DFT results

crystal, space group, case, functional, remark, result
rhombohedral Ti3VWC5, R3m, "neutral vanadium vacancy defect (Va(V)), 40-atom cell, μi = μi(pure element)", SCAN+rVV10, doubtful: it includes the strain energy of another functional's geometry, E_f 4.8 eV
wolframite indium orthoniobate, -, "Lu-on-Nb substitution (Lu(Nb)), 12.5% Lu substitution", DFT-PBEsol, -, calculated largest gap near EF 3.105 eV; calculated E_gap (HOMO-LUMO) 0.000 eV
monoclinic Sc6Pt4AlGa, C2/m, -, GAM, -, mean density of states in a window of roughly ±0.4 eV centred on EF 0.631 states/eV per atom
tetragonal CaMg2ZnN, P4/mmm, -, DFT (r2SCAN), -, theoretical density 3.119 g/cm3; mean distance to the closest neighbouring atom 2.384 angstrom; a 4.310 angstrom; unit-cell parameter c 4.818 angstrom; mean interatomic distance between calcium and its 2 nearest neighbouring atoms 2.409 angstrom; mean interatomic distance between magnesium and its 2 nearest neighbouring atoms 2.155 angstrom
monoclinic IrNi3B2 (1 0 0), C2/m, 11.3 Å thin film, DFT-PBEsol, -, γ_surf 2.3 J m-2
hexagonal BaCrS3 (10-10), P63/mmc, 11.4 Å thin film, DFT-PBEsol, -, net spin moment 0.4 μB/atom
MoNi5, Cmmm, "(100) surface, 3.6 Å film", hybrid DFT (HSE06), -, mean density of states in a window of roughly ±0.2 eV centred on EF 0.806 states/eV per atom
Ta3MoAs4P4, Cm, "neutral Ta vacancy (next to 5 As, 3 P and 3 Ta), 36-atom cell, from the pure elements", hybrid DFT (HSE06), doubtful: it includes the strain energy of another functional's geometry, E_f 5.3 eV
orthorhombic sodium tantalum oxide, Cmcm, "neutral O vacancy defect (v(O)) (site 3 of 3), 40-atom simulation cell", DFT (r2SCAN), "doubtful: the moment doesn't fit the electron count, so bands are partly filled on this k-mesh", M_tot per cell 1.339 μ_B; maximum site-projected spin moment 0.129 μ_B
Au5Ag4In3, Cm, "neutral In vacancy (next to 3 Ag, 3 Au and 6 In), 36-atom cell", DFT (r2SCAN), doubtful: a label or description may not fit the structure that was computed, mean radial displacement of the defect's first coordination shell (positive outward) -0.121 angstrom
CuO, P42/mmc, "Ti substituting for Cu, 1 in 16", r²SCAN+rVV10, "doubtful: the cells may be in different spin or electronic states, so their differences needn't come from the stated change", M_tot per cell 1.628 μ_B
tetragonal molybdenum iron boride, P4/mbm, "C-on-B substitution (C(B)), 1 in every 12 substituted", DFT (r2SCAN), -, a 5.760 angstrom; unit-cell parameter c 3.137 angstrom; average distance from the impurity site to its closest neighbour 1.749 angstrom; lattice volume change on a per-atom basis -0.391 %
Pb5S2Te3, R-3m, "Sb substituting for Pb (site 1 of 3), 1 in 20", DFT (r2SCAN), -, a 4.462 angstrom; unit-cell parameter c 54.31 angstrom; mean dopant-site bond length (CN = 6) 3.121 angstrom; lattice volume change on a per-atom basis -0.391 %
rhombohedral Al8As3PSb4, R-3m, -, LAK, doubtful: it includes the strain energy of another functional's geometry, enthalpy of formation 0.1 eV/atom
rhombohedral nickel(III) fluoride (11-20), R-3, 12.0 Å thin film, HISS, -, net spin moment 0.2 μB/atom
Y5Ru2Au, Fmmm, "neutral Y-on-Ru antisite (site 2 of 2), 32-atom cell", r²SCAN+SOC, -, mean density of states in a window of roughly ±0.4 eV centred on EF 0.855 states/eV per atom
orthorhombic TiPtSi2 (1 0 0), Pmn21, 10.0 Å thin film, DFT (r2SCAN), -, mean distance to the closest neighbouring atom 2.496 angstrom; film thickness (nucleus to nucleus) 8.151 angstrom; shortest interatomic distance 2.436 angstrom
orthorhombic Mn5Co6Ge, Immm, "neutral Ge-on-Mn antisite defect (Ge(Mn)) (site 2 of 3), 24-atom cell, μi = μi(pure element)", DFT-PBEsol, -, E_f -0.7 eV
orthorhombic Mg2CdY3Au2Ag, Amm2, -, MACE-MPA-0 (machine-learned potential), -, mean atomic volume 23 Å³/atom
monoclinic VNbO4, Cm, -, HISS, -, maximum site-projected spin moment 1.545 μ_B
monoclinic BaCu4P2 (1 1 0), C2/m, 7.6 Å thin film, DFT-PBEsol, -, mean density of states in a window of roughly ±0.2 eV centred on EF 0.344 states/eV per atom
monoclinic CoAu2CuSn4, P2/m, "Cd-on-Cu substitution (Cd(Cu)), 1 in every 4 substituted", DFT-PBEsol, -, mean density of states in a window of roughly ±0.4 eV centred on EF 0.503 states/eV per atom
rhombohedral V6Mo (11-20), R-3, 5.6 Å thin film, DFT (r2SCAN), -, mean density of states in a window of roughly ±0.2 eV centred on EF 1.473 states/eV per atom
tetragonal MgAg5Bi2Se8, P-42m, middle pair, hybrid DFT (HSE06), -, mean density of states in a window of roughly ±0.4 eV centred on EF 0.316 states/eV per atom
monoclinic Ca2GaGeAs, P21/m, "Sb-on-Ge substitution (Sb(Ge)), 1 in every 6 substituted", hybrid DFT (HSE06), -, calculated largest gap near EF 0.265 eV; calculated E_gap (HOMO-LUMO) 0.000 eV
Ru4Co4Au, I4/mmm, -, HSEsol, -, calculated band gap 0.0 eV
orthorhombic Ti3TaW4 (1 0 0), Cmm2, 7.9 Å thin film, hybrid DFT (HSE06), doubtful: it includes the strain energy of another functional's geometry, γ_surf 3.0 J m-2
monoclinic TiSn4S5Se5, Cm, "atomically thin sheet, 2L", r²SCAN+rVV10, -, cleavage energy Ecl 0.3 J m-2
cubic Rh4InSe8 (0 0 1), F-43m, 10.5 Å thin film, DFT (r2SCAN), -, γ_surf 0.4 J m-2
orthorhombic Ta3MnSe8, Imm2, -, DFT-PBEsol, not the ground state, mean density of states in a window of roughly ±0.4 eV centred on EF 0.548 states/eV per atom; spin polarisation near the Fermi level -12.85 %; maximum site-projected spin moment 2.792 μ_B
monoclinic Ti4TaRu (0 1 0), C2/m, 6.7 Å thin film, DFT (r2SCAN), -, electron work function 4.5 eV
monoclinic InGa2Al2Sb5, Cm, "Mg-on-Ga substitution (Mg(Ga)) (site 1 of 2), 1 in every 6 substituted", r²SCAN+rVV10, -, calculated largest gap near EF 0.978 eV; calculated E_gap (HOMO-LUMO) 0.000 eV